Computed values

When interstitial H in a non-crystalline Ga-Sn-Zn mixed oxide (Ga:Sn:Zn = 1:2:4 by moles of metal) (H attached to Sn at a distance of 1.72 Å, q = -1, no O closer to H than the one at 2.31 Å) is calculated with r2SCAN (remark: a learned potential made the glass; this method's wavenumbers just missed their lab check), the largest harmonic wavenumber of the hydrogen vibrations is 1847 cm-1 and the Bader charge of H is -0.34 e. We ran r2SCAN on an O vacancy holding one H in amorphous In-Sn oxide (In:Sn = 5:1) (charge +1, with H bonded to In at 1.93 Å, In at 2.04 Å, and 2.62 Å from the nearest O) (remark: a learned potential made the glass; this method's wavenumbers just missed their lab check) and found that its largest harmonic wavenumber of the hydrogen vibrations is 1242 cm-1 and its Bader charge of H is -0.49 e. When an H-occupied O vacancy in amorphous Sn-Zn oxide with Sn:Zn = 2:1 (H attached to Sn at a distance of 1.87 Å, q = +1, no O closer to H than the one at 2.58 Å) is calculated with r2SCAN (remark: a learned potential made the glass; this method's wavenumbers just missed their lab check), the largest harmonic wavenumber of the hydrogen vibrations is 1343 cm-1 and the Bader charge of H is -0.51 e.